Relaxed structures from a DFT study of interstitial C near the interface of Al2O3 on 4H-SiC(0001)

They can include metastable forms and reference structures, such as a clean host or a free molecule. Learned potentials proposed many of the starting structures, and made any amorphous part.

A periodic cell (Al50C76H4O81Si75, charge -4), relaxed in r2SCAN:
286
Lattice="11.0974 0 0 -0.4268 11.0892 0 0.2194 0.2714 24.2736" pbc="T T T"
C 8.173 0.799 0.117
C 10.315 3.102 0.189
C 7.306 3.753 0.209
C 4.292 4.46 0.163
C 6.489 6.661 0.228
C 0.431 8.228 0.234
C 5.591 9.623 0.222
C 0.048 0.05 0.271
C 5.174 1.523 0.307
C 2.239 2.355 0.301
C 3.414 7.541 0.315
C 8.655 8.905 0.272
C 2.578 10.499 0.316
C 1.289 5.253 0.368
C 9.458 5.988 0.43
Si 4.734 6.205 0.743
Si 6.481 0.268 0.788
Si 0.468 1.841 0.76
Si 8.6 2.527 0.758
Si 5.599 3.281 0.816
Si 6.884 8.399 0.81
Si 8.987 10.681 0.843
Si 7.727 5.453 0.885
Si 1.689 7.033 0.865
Si 3.914 9.226 0.91
Si 0.88 9.898 0.908
Si 3.488 1.089 0.963
Si 2.644 4.068 0.951
Si 10.706 4.747 1.034
Si 9.912 7.71 0.979
C 6.459 0.305 2.723
C 0.486 1.794 2.708
C 8.592 2.526 2.709
C 5.594 3.276 2.739
C 4.725 6.234 2.703
C 6.892 8.436 2.732
C 3.466 1.073 2.819
C 2.61 4.028 2.817
C 7.725 5.473 2.783
C 1.738 6.971 2.783
C 9.871 7.706 2.846
C 3.881 9.217 2.794
C 0.904 9.927 2.797
C 9.005 10.663 2.752
C 10.708 4.742 2.871
Si 6.883 2.035 3.345
Si 1.748 0.565 3.39
Si 9.864 1.304 3.354
Si 3.903 2.798 3.413
Si 0.903 3.504 3.415
Si 8.987 4.236 3.412
Si 6.007 5.003 3.369
Si 3.035 5.76 3.394
Si 0.051 6.479 3.45
Si 8.151 7.204 3.399
Si 5.17 7.953 3.355
Si 2.178 8.694 3.409
Si 10.286 9.441 3.409
Si 7.301 10.165 3.367
Si 4.332 10.923 3.402
C 1.746 0.563 5.286
C 9.861 1.306 5.267
C 6.87 2.038 5.26
C 3.89 2.786 5.302
C 0.901 3.507 5.304
C 8.995 4.249 5.303
C 6.008 5.001 5.275
C 3.031 5.743 5.295
C 0.045 6.472 5.328
C 8.145 7.21 5.293
C 5.162 7.95 5.267
C 2.176 8.689 5.303
C 10.283 9.44 5.296
C 7.295 10.166 5.269
C 4.314 10.915 5.291
Si 6.447 0.313 5.896
Si 3.456 1.056 5.907
Si 0.468 1.786 5.913
Si 8.568 2.527 5.906
Si 5.6 3.277 5.905
Si 2.607 4.015 5.921
Si 10.71 4.742 5.925
Si 7.715 5.487 5.912
Si 4.736 6.231 5.913
Si 1.753 6.965 5.934
Si 9.853 7.71 5.915
Si 6.865 8.444 5.903
Si 3.887 9.184 5.91
Si 0.895 9.923 5.913
Si 9 10.669 5.899
C 6.435 0.309 7.774
C 3.45 1.052 7.785
C 0.467 1.782 7.794
C 8.558 2.528 7.793
C 5.596 3.279 7.791
C 2.602 4.011 7.806
C 10.707 4.74 7.806
C 7.719 5.49 7.793
C 4.733 6.228 7.801
C 1.749 6.955 7.815
C 9.85 7.711 7.785
C 6.86 8.443 7.785
C 3.882 9.183 7.798
C 0.895 9.912 7.792
C 8.995 10.668 7.78
Si 8.129 0.798 8.418
Si 5.163 1.549 8.409
Si 2.178 2.284 8.43
Si 10.27 3.006 8.417
Si 4.312 4.501 8.443
Si 9.424 5.991 8.43
Si 6.442 6.718 8.441
Si 3.455 7.46 8.448
Si 0.459 8.184 8.434
Si 8.564 8.939 8.42
Si 5.59 9.676 8.438
Si 2.597 10.416 8.431
Si 10.711 11.139 8.419
Si 7.292 3.782 8.454
Si 1.317 5.23 8.456
C 8.108 0.791 10.298
C 5.157 1.555 10.266
C 2.181 2.285 10.325
C 10.255 2.989 10.286
C 4.306 4.492 10.338
C 9.431 6.005 10.293
C 6.44 6.716 10.313
C 3.444 7.459 10.335
C 0.458 8.167 10.312
C 8.557 8.943 10.288
C 5.586 9.674 10.325
C 2.592 10.42 10.315
C 10.711 11.121 10.297
C 7.292 3.798 10.368
C 1.307 5.213 10.357
Si 3.468 1.054 10.921
Si 0.461 1.767 10.883
Si 8.54 2.506 10.885
Si 10.66 4.728 10.927
Si 4.742 6.231 10.942
Si 9.835 7.725 10.944
Si 3.884 9.19 10.947
Si 0.894 9.879 10.936
Si 8.977 10.66 10.889
Si 6.396 0.313 10.956
Si 5.586 3.257 10.962
Si 2.599 4.002 10.963
Si 7.753 5.554 11.021
Si 1.734 6.94 10.958
Si 6.856 8.435 10.979
H 0.49 1.733 12.351
H 4.725 6.212 12.428
O 8.429 2.416 12.531
O 10.493 4.633 12.496
O 9.02 10.719 12.513
O 6.207 0.412 12.579
O 3.588 1.108 12.567
O 5.546 3.132 12.61
O 2.707 3.985 12.626
O 7.923 5.753 12.63
O 1.797 6.915 12.598
O 9.709 7.893 12.586
O 6.894 8.307 12.57
O 3.862 9.311 12.562
O 0.869 9.668 12.559
Al 4.278 10.867 13.525
Al 8.072 7.428 13.562
Al 6.836 2.276 13.726
Al 3.808 2.744 13.669
Al 9.326 4 13.661
Al 1.92 8.434 13.732
Al 10.136 9.407 13.689
Al 9.534 0.998 13.761
Al 2.581 5.364 14.006
O 10.327 2.558 14.104
O 10.512 11.105 14.311
O 7.697 3.721 14.523
O 2.671 10.115 14.488
O 7.924 0.971 14.576
O 5.008 1.696 14.591
O 2.061 1.765 14.614
O 8.645 8.924 14.6
O 3.983 4.356 14.668
O 2.831 7.045 14.725
O 0.37 8.662 14.71
Al 1.139 11.112 14.776
O 1.23 4.547 14.919
Al 0.701 2.809 15.041
O 9.746 5.103 15.011
O 5.211 10.242 15.022
O 7.663 6.788 15.226
Al 7.963 5.083 15.738
Al 6.584 11.153 15.764
Al 0.076 5.433 16.05
Al 3.839 9.546 16.008
Al 8.097 8.402 16.231
Al 4.587 1.508 16.39
Al 4.548 4.384 16.398
Al 2.746 7.122 16.529
O 0.595 10.672 16.466
O 10.973 2.275 16.582
O 0.854 6.871 16.588
Al 0.336 8.59 16.559
O 2.235 8.839 16.649
O 6.414 4.438 16.712
O 6.361 1.399 16.795
O 4.508 8.026 16.847
O 3.445 11.058 16.839
O 7.325 10.028 16.903
O 9.664 8.457 17.141
O 3.321 5.573 17.156
C 3.788 2.906 17.314
O 9.19 5.197 17.299
Al 0.294 0.855 17.525
O 0.609 4.455 17.515
Al 6.807 2.915 17.686
Al 10.118 3.55 17.724
O 7.279 7.457 17.701
Al 1.944 10.384 17.735
O 8.553 2.659 17.935
Al 2.389 4.152 17.851
Al 5.607 7.872 18.236
Al 8.74 6.595 18.327
O 1.816 0.923 18.382
O 9.702 11.227 18.532
O 0.585 9.171 18.56
Al 7.078 10.353 18.712
Al 3.308 1.831 18.952
Al 9.928 9.176 18.977
O 5.56 9.511 19.016
O 2.928 9.705 18.971
O 5.067 1.149 19.268
Al 9.181 1.492 19.334
O 10.562 2.703 19.265
O 6.334 3.534 19.37
O 9.865 7.349 19.447
O 7.533 0.852 19.531
O 2.352 3.364 19.496
O 5.367 6.528 19.533
O 8.203 9.341 19.587
O 8.189 5.592 19.709
Al 1.861 8.515 19.83
Al 4.194 10.563 19.827
Al 6.525 5.199 19.911
O 1.721 6.765 19.85
Al 0.851 3.006 20.258
Al 5.972 2.13 20.43
O 3.178 0.612 20.494
O 3.465 8.365 20.751
Al 9.454 6.366 20.909
Al 4.369 6.98 21.015
O 10.175 9.747 20.99
O 0.502 4.459 21.139
O 9.577 1.19 21.21
O 1.125 1.7 21.404
Al 1.454 6.003 21.376
Al 8.494 9.184 21.372
Al 11.1 0.337 21.511
O 4.563 2.733 21.53
O 1.373 9.246 21.514
O 3.43 5.579 21.647
O 8.212 7.414 21.638
O 4.602 10.408 21.596
O 7.225 2.354 21.821
O 6.465 5.164 21.768
Al 2.948 1.461 21.949
O 10.937 6.967 21.851
O 5.685 7.861 21.942
O 7.29 10.345 22.008
O 9.185 4.771 22.054
Al 3.021 9.505 22.099
Al 8.236 0.943 22.343
Al 7.639 3.974 22.498
Al 4.007 4.13 22.528
Al -0.023 8.708 22.511
Al 5.773 9.573 22.525
Al 6.878 6.779 22.551
Al 10.8 4.346 22.72
O 2.748 2.839 23.135
O 9.275 9.008 23.147
O 2.692 11.051 23.122
O 1.222 5.301 23.222
O 3.474 8.181 23.206
O -0.184 11.012 23.162
H 5.338 1.788 23.486
H 9.738 6.354 23.618

A periodic cell (Al50C76H4O81Si75, charge -3, net moment 1 μB), relaxed in r2SCAN:
286
Lattice="11.0974 0 0 -0.4268 11.0892 0 0.2194 0.2714 24.2736" pbc="T T T"
C 8.187 0.807 0.137
C 10.353 3.131 0.247
C 7.339 3.759 0.225
C 4.311 4.485 0.165
C 6.48 6.696 0.164
C 0.435 8.222 0.206
C 5.597 9.667 0.222
C 0.032 0.168 0.283
C 5.198 1.56 0.339
C 3.458 7.59 0.333
C 8.678 8.946 0.268
C 2.621 10.556 0.312
C 2.247 2.394 0.358
C 1.313 5.29 0.382
C 9.469 6.016 0.422
Si 4.757 6.236 0.742
Si 6.501 0.294 0.805
Si 8.634 2.54 0.785
Si 5.63 3.311 0.838
Si 1.713 7.068 0.848
Si 6.892 8.441 0.771
Si 0.876 9.952 0.797
Si 0.485 1.893 0.877
Si 7.735 5.486 0.855
Si 3.933 9.279 0.931
Si 9.006 10.717 0.879
Si 3.51 1.135 0.997
Si 2.665 4.109 0.976
Si 10.722 4.786 1.048
Si 9.923 7.732 0.977
C 6.482 0.346 2.738
C 8.62 2.561 2.728
C 4.75 6.276 2.699
C 6.917 8.475 2.711
C 0.919 9.985 2.734
C 3.49 1.123 2.842
C 0.514 1.859 2.781
C 5.619 3.32 2.754
C 2.636 4.079 2.837
C 7.743 5.518 2.765
C 1.773 7.024 2.768
C 9.893 7.75 2.838
C 3.906 9.273 2.811
C 9.028 10.706 2.775
C 10.735 4.794 2.884
Si 1.771 0.609 3.4
Si 9.889 1.347 3.386
Si 6.91 2.075 3.359
Si 3.928 2.848 3.432
Si 9.011 4.283 3.412
Si 6.033 5.048 3.372
Si 3.063 5.813 3.401
Si 0.08 6.53 3.446
Si 8.171 7.247 3.39
Si 5.195 8.001 3.351
Si 2.197 8.754 3.391
Si 10.316 9.487 3.398
Si 7.323 10.202 3.373
Si 4.359 10.971 3.42
Si 0.931 3.565 3.45
C 1.776 0.605 5.295
C 9.889 1.35 5.29
C 6.9 2.083 5.272
C 3.918 2.836 5.319
C 0.931 3.562 5.331
C 9.024 4.296 5.306
C 6.038 5.049 5.279
C 3.06 5.796 5.301
C 0.077 6.523 5.326
C 8.174 7.255 5.288
C 5.192 7.997 5.266
C 2.199 8.742 5.293
C 10.318 9.485 5.291
C 7.324 10.208 5.276
C 4.343 10.966 5.305
Si 6.478 0.357 5.903
Si 3.484 1.103 5.918
Si 0.5 1.833 5.925
Si 8.599 2.574 5.915
Si 5.631 3.325 5.913
Si 2.638 4.069 5.935
Si 10.739 4.794 5.934
Si 7.746 5.535 5.915
Si 4.767 6.28 5.914
Si 1.781 7.019 5.936
Si 9.882 7.758 5.911
Si 6.894 8.487 5.905
Si 3.914 9.232 5.907
Si 0.925 9.971 5.916
Si 9.031 10.71 5.903
C 6.471 0.354 7.782
C 3.483 1.102 7.799
C 0.504 1.831 7.808
C 8.596 2.573 7.803
C 5.632 3.326 7.801
C 2.636 4.062 7.822
C 10.739 4.791 7.817
C 7.755 5.537 7.799
C 4.765 6.276 7.803
C 1.777 7.009 7.822
C 9.88 7.757 7.785
C 6.892 8.487 7.788
C 3.912 9.232 7.8
C 0.928 9.965 7.794
C 9.031 10.708 7.788
Si 0.075 0.098 8.427
Si 8.168 0.84 8.419
Si 5.199 1.593 8.41
Si 2.214 2.335 8.444
Si 10.309 3.056 8.426
Si 4.347 4.552 8.445
Si 9.46 6.039 8.44
Si 6.474 6.764 8.441
Si 3.488 7.509 8.446
Si 0.484 8.245 8.431
Si 8.596 8.98 8.425
Si 5.624 9.72 8.438
Si 2.629 10.465 8.436
Si 7.335 3.826 8.452
Si 1.349 5.281 8.466
C 8.153 0.827 10.302
C 5.199 1.598 10.274
C 10.299 3.038 10.298
C 4.349 4.541 10.344
C 9.472 6.049 10.31
C 6.475 6.757 10.313
C 3.479 7.511 10.333
C 0.478 8.244 10.303
C 8.589 8.98 10.297
C 5.625 9.719 10.33
C 2.629 10.473 10.328
C 10.748 11.173 10.307
C 2.222 2.339 10.35
C 7.345 3.835 10.368
C 1.343 5.268 10.376
Si 6.443 0.354 10.95
Si 3.507 1.103 10.929
Si 0.498 1.814 10.897
Si 8.592 2.538 10.883
Si 5.642 3.306 10.925
Si 4.777 6.283 10.945
Si 1.75 7.021 10.931
Si 3.922 9.238 10.939
Si 9.021 10.69 10.89
Si 2.643 4.063 10.975
Si 10.698 4.773 10.953
Si 7.787 5.593 11.016
Si 9.872 7.771 10.957
Si 6.89 8.471 10.986
Si 0.929 9.942 10.963
H 0.527 1.766 12.368
H 4.76 6.264 12.431
O 8.5 2.399 12.532
O 10.531 4.649 12.528
O 1.722 7.075 12.537
O 9.073 10.719 12.523
O 6.266 0.461 12.589
O 3.653 1.167 12.595
O 5.633 3.169 12.587
O 7.929 5.77 12.628
O 9.739 7.914 12.605
O 6.912 8.331 12.581
O 3.916 9.37 12.561
O 0.929 9.785 12.598
O 2.811 4.021 12.652
Al 4.062 2.802 13.541
Al 4.316 10.887 13.501
Al 8.046 7.383 13.574
Al 6.928 2.23 13.686
Al 9.407 3.975 13.702
Al 1.957 8.424 13.699
Al 10.073 9.388 13.732
Al 9.582 0.985 13.763
O 10.382 2.523 14.143
Al 2.658 5.193 14.16
O 7.752 3.676 14.5
O 10.41 11.035 14.467
O 7.988 0.951 14.584
O 5.127 1.748 14.581
O 2.842 6.942 14.635
O 8.618 8.829 14.636
O 2.748 10.019 14.579
O 0.454 8.796 14.745
O 4.03 4.165 14.751
Al 1.06 10.855 14.85
O 2.011 1.487 14.858
O 1.288 4.374 15.008
Al 0.737 2.637 15.124
O 9.772 5.065 15.082
O 5.19 10.432 15.11
O 7.64 6.685 15.23
Al 7.935 4.984 15.744
Al 6.75 11.066 15.762
Al 0.138 5.361 16.007
Al 3.87 9.505 16.02
Al 4.799 1.186 16.249
Al 8.091 8.251 16.279
O 0.888 6.832 16.446
Al 2.918 7.072 16.434
Al 4.576 4.212 16.47
O 4.651 7.996 16.562
Al 0.338 8.51 16.609
O 0.609 10.528 16.619
O 10.996 2.247 16.681
O 6.38 4.143 16.692
O 2.34 8.756 16.828
O 6.462 1.23 16.875
O 7.402 9.922 16.886
O 4.136 2.557 17.147
O 9.675 8.395 17.139
O 3.527 10.947 17.063
O 8.861 4.936 17.347
C 3.363 5.419 17.269
Al 0.294 0.788 17.571
O 0.337 4.582 17.63
Al 6.937 2.762 17.703
O 7.199 7.334 17.717
Al 10.063 3.454 17.812
Al 1.946 10.274 17.873
O 8.609 2.429 18.065
Al 5.379 7.627 18.195
O 1.898 0.918 18.369
Al 1.917 4.957 18.421
Al 8.523 6.332 18.396
O 9.736 11.085 18.548
Al 3.29 1.984 18.597
O 0.611 8.84 18.57
Al 7.081 10.208 18.653
O 5.516 9.446 18.815
Al 9.909 8.932 19
O 3.745 7.603 19.1
O 10.637 2.542 19.33
O 6.246 3.282 19.338
O 2.365 3.358 19.261
Al 9.228 1.287 19.428
O 9.732 7.127 19.397
O 4.6 1.065 19.539
O 5.565 6.223 19.532
Al 2.034 8.019 19.452
O 2.621 9.832 19.455
O 7.381 0.718 19.552
O 1.544 6.216 19.607
O 8.16 9.235 19.584
Al 4.255 10.344 19.628
O 8.202 5.3 19.827
Al 6.538 4.904 20.003
Al 1.001 2.795 20.241
Al 6.018 1.893 20.439
Al 4.236 6.872 20.668
Al 9.413 6.234 20.936
O 10.169 9.447 20.919
O 1.592 1.34 21.115
O 9.665 0.854 21.159
O 0.729 4.195 21.241
O 2.49 7.77 21.259
Al 1.569 5.989 21.418
Al 8.424 9.117 21.37
O 4.342 10.082 21.37
O 3.473 5.416 21.495
O 4.544 2.548 21.612
Al -0.168 11.108 21.578
O 10.974 6.871 21.743
O 8.183 7.327 21.695
O 5.502 7.719 21.747
O 7.314 2.231 21.798
O 6.463 4.966 21.838
O 1.086 9.839 22.046
O 7.127 10.223 21.998
Al 3.089 1.513 22.116
O 9.292 4.665 22.079
Al 2.771 9.406 22.086
Al 8.331 0.78 22.376
Al 7.731 3.862 22.535
Al 4.059 4.114 22.547
Al 6.73 6.701 22.462
Al -0.087 8.534 22.483
Al 5.52 9.418 22.54
Al 10.916 4.247 22.746
O 9.327 9.166 23.12
O 2.955 11.144 23.115
O 11.1 0.677 23.177
O 2.686 2.893 23.167
O 1.263 5.35 23.231
O 3.756 8.554 23.306
H 5.385 1.819 23.52
H 9.754 6.333 23.609

A periodic cell (Al50C76H4O81Si75, charge -3, net moment 1 μB), relaxed in r2SCAN:
286
Lattice="11.0974 0 0 -0.4268 11.0892 0 0.2194 0.2714 24.2736" pbc="T T T"
C 8.172 0.757 0.129
C 10.323 3.045 0.238
C 7.311 3.709 0.21
C 4.276 4.411 0.163
C 6.476 6.617 0.24
C 0.429 8.175 0.211
C 5.583 9.58 0.21
C 0.052 0.052 0.307
C 5.175 1.483 0.308
C 2.217 2.3 0.34
C 3.416 7.476 0.303
C 8.661 8.868 0.297
C 2.585 10.45 0.262
C 1.288 5.202 0.37
C 9.457 5.947 0.435
Si 6.482 0.228 0.794
Si 8.603 2.485 0.782
Si 5.603 3.242 0.822
Si 4.731 6.154 0.764
Si 6.885 8.359 0.809
Si 0.464 1.808 0.866
Si 7.729 5.413 0.894
Si 1.69 6.983 0.865
Si 3.913 9.178 0.898
Si 0.874 9.863 0.873
Si 8.993 10.647 0.858
Si 3.486 1.043 0.958
Si 2.635 4.021 0.973
Si 10.704 4.708 1.046
Si 9.913 7.667 0.992
C 6.469 0.277 2.724
C 8.6 2.501 2.725
C 5.602 3.251 2.742
C 4.734 6.206 2.712
C 6.904 8.415 2.73
C 3.475 1.04 2.814
C 0.497 1.784 2.773
C 2.619 4.004 2.833
C 7.734 5.45 2.789
C 1.746 6.946 2.781
C 3.886 9.187 2.78
C 0.917 9.904 2.776
C 9.023 10.648 2.762
C 10.719 4.722 2.884
C 9.884 7.684 2.853
Si 1.76 0.54 3.406
Si 9.873 1.286 3.385
Si 6.893 2.012 3.354
Si 3.913 2.773 3.42
Si 0.914 3.494 3.449
Si 8.999 4.217 3.426
Si 6.019 4.979 3.379
Si 3.044 5.74 3.405
Si 8.162 7.185 3.407
Si 5.183 7.932 3.356
Si 2.186 8.673 3.409
Si 10.303 9.423 3.413
Si 7.317 10.146 3.374
Si 4.343 10.896 3.402
Si 0.062 6.459 3.462
C 1.767 0.552 5.298
C 9.877 1.299 5.288
C 6.889 2.029 5.266
C 3.908 2.777 5.308
C 0.919 3.506 5.328
C 9.014 4.243 5.315
C 6.027 4.994 5.279
C 3.048 5.739 5.302
C 0.064 6.468 5.339
C 8.164 7.207 5.301
C 5.182 7.949 5.267
C 2.195 8.684 5.305
C 10.307 9.436 5.302
C 7.317 10.162 5.276
C 4.333 10.907 5.29
Si 6.467 0.307 5.905
Si 3.477 1.049 5.917
Si 0.488 1.78 5.928
Si 8.588 2.522 5.92
Si 5.621 3.27 5.909
Si 2.626 4.013 5.933
Si 10.729 4.74 5.944
Si 7.735 5.484 5.921
Si 4.757 6.231 5.911
Si 1.772 6.963 5.946
Si 9.874 7.71 5.926
Si 6.885 8.444 5.914
Si 3.907 9.184 5.916
Si 0.917 9.918 5.929
Si 9.022 10.664 5.915
C 6.461 0.318 7.787
C 3.478 1.061 7.796
C 0.495 1.788 7.806
C 8.587 2.533 7.805
C 5.629 3.286 7.792
C 2.628 4.023 7.816
C 10.732 4.751 7.823
C 7.746 5.503 7.799
C 4.763 6.245 7.791
C 1.776 6.969 7.829
C 9.879 7.724 7.798
C 6.885 8.46 7.799
C 3.907 9.202 7.806
C 0.922 9.923 7.81
C 9.024 10.675 7.797
Si 8.158 0.805 8.433
Si 5.19 1.561 8.418
Si 2.205 2.293 8.438
Si 10.301 3.015 8.431
Si 4.348 4.519 8.422
Si 9.451 6.007 8.442
Si 6.47 6.735 8.442
Si 3.49 7.481 8.443
Si 8.594 8.951 8.439
Si 10.739 11.151 8.442
Si 7.33 3.793 8.457
Si 1.341 5.247 8.472
Si 0.487 8.2 8.453
Si 5.612 9.693 8.459
Si 2.623 10.434 8.453
C 8.142 0.806 10.313
C 5.188 1.585 10.281
C 2.211 2.311 10.329
C 10.293 3.006 10.297
C 4.357 4.527 10.298
C 9.462 6.035 10.301
C 6.473 6.749 10.314
C 3.495 7.502 10.323
C 0.497 8.2 10.339
C 8.593 8.964 10.31
C 2.621 10.459 10.349
C 10.746 11.146 10.324
C 7.345 3.821 10.371
C 1.337 5.248 10.386
C 5.609 9.711 10.362
Si 0.496 1.796 10.91
Si 8.585 2.519 10.904
Si 5.638 3.299 10.918
Si 2.654 4.032 10.925
Si 10.672 4.748 10.946
Si 4.778 6.259 10.914
Si 1.796 6.988 10.948
Si 9.015 10.68 10.922
Si 6.431 0.353 10.98
Si 3.496 1.103 10.957
Si 7.783 5.587 11.025
Si 9.874 7.747 10.97
Si 6.888 8.468 10.991
Si 3.907 9.233 10.98
Si 0.924 9.913 10.977
H 0.528 1.774 12.385
H 4.737 6.227 12.411
O 8.469 2.364 12.541
O 10.387 4.646 12.49
O 9.081 10.738 12.545
O 6.232 0.5 12.616
O 3.619 1.219 12.615
O 5.633 3.204 12.58
O 2.882 4.049 12.551
O 7.889 5.824 12.628
O 2.014 7.055 12.574
O 9.769 7.905 12.614
O 6.912 8.378 12.585
O 3.818 9.397 12.616
O 0.919 9.709 12.611
Al 4.047 2.99 13.544
Al 8.054 7.444 13.568
Al 4.277 11 13.585
Al 6.922 2.241 13.675
Al 2.12 8.603 13.711
Al 9.58 1.001 13.8
Al 9.376 4.055 13.769
Al 2.741 5.673 13.804
Al 10.197 9.364 13.77
O 10.337 2.591 14.178
O 1.227 5.165 14.337
O 7.693 3.728 14.476
O 10.456 11.043 14.461
O 7.976 0.983 14.617
O 5.042 1.84 14.608
O 3.986 4.509 14.621
O 8.716 8.829 14.647
O 2.756 10.203 14.63
O 3.036 7.298 14.724
O 0.556 8.778 14.841
O 1.897 1.593 15.041
Al 1.059 10.969 14.988
O 9.659 5.275 15.087
O 5.262 10.423 15.104
O 7.487 6.809 15.188
Al 0.519 2.618 15.386
Al 7.717 5.099 15.644
Al 0.235 5.479 15.655
Al 6.711 11.203 15.865
Al 3.938 9.612 16.063
Al 4.41 4.535 16.34
Al 8.162 8.279 16.273
Al 4.792 1.527 16.374
Al 2.983 7.206 16.504
O 6.144 4.42 16.58
O 10.484 1.976 16.679
C 1.002 3.988 16.678
O 0.612 10.599 16.739
O 0.969 6.771 16.796
O 4.685 8.061 16.805
Al 0.453 8.602 16.758
O 6.496 1.548 16.867
O 2.395 8.881 16.898
O 3.938 2.923 16.982
O 7.354 9.977 16.969
O 3.62 11.139 16.987
O 9.741 8.433 17.122
O 8.446 4.615 17.234
O 3.399 5.669 17.207
Al 2.313 2.911 17.627
Al 7.076 3.199 17.645
Al 0.144 0.814 17.735
O 7.444 7.254 17.72
Al 9.988 3.423 17.812
Al 2.105 10.667 17.828
O 1.853 1.272 18.188
Al 1.227 5.382 18.223
Al 5.768 7.682 18.175
O 8.543 2.528 18.393
Al 8.907 6.078 18.355
O 10.521 5.029 18.492
O 0.522 8.939 18.662
O 9.665 10.981 18.703
Al 7.109 10.224 18.77
Al 9.839 8.971 18.956
O 5.575 9.329 18.973
O 2.109 3.828 19.13
O 10.781 2.301 19.191
O 6.208 3.455 19.291
O 2.649 10.029 19.353
Al 9.191 1.305 19.503
O 5.412 6.414 19.512
O 9.726 7.231 19.471
O 7.47 0.671 19.668
O 4.832 0.932 19.666
O 1.597 6.508 19.668
O 8.155 9.198 19.689
O 8.162 5.379 19.818
Al 1.767 8.41 19.805
Al 4.322 10.316 19.764
Al 6.49 5.06 19.952
Al 1.085 2.795 20.1
Al 6.035 1.959 20.32
O 3.393 8.131 20.57
Al 9.423 6.226 20.919
O 1.577 1.299 21.029
Al 4.416 6.853 20.971
O 10.212 9.622 21.075
O 0.673 4.083 21.235
O 9.67 1.101 21.282
Al 1.481 5.753 21.333
Al 8.515 9.095 21.441
O 1.377 9.041 21.535
O 4.506 10.178 21.543
Al 10.793 11.293 21.503
O 4.479 2.608 21.59
O 3.402 5.468 21.576
O 7.243 2.283 21.786
O 6.436 5.073 21.804
O 10.998 6.773 21.768
O 8.273 7.309 21.772
O 5.693 7.782 21.894
Al 3.119 1.425 22
O 7.282 10.272 22.042
O 9.252 4.635 22.067
Al 3.018 9.275 22.064
Al 8.261 0.875 22.371
Al 7.666 3.891 22.497
Al -0.027 8.484 22.49
Al 5.764 9.498 22.523
Al 3.951 4.055 22.562
Al 6.861 6.698 22.577
Al 10.852 4.162 22.741
O 2.751 10.953 23.028
O 0.388 0.298 23.168
O 2.651 2.756 23.152
O 1.238 5.212 23.226
O 3.481 7.999 23.163
O 9.343 9.066 23.177
H 5.371 1.759 23.486
H 9.736 6.27 23.621
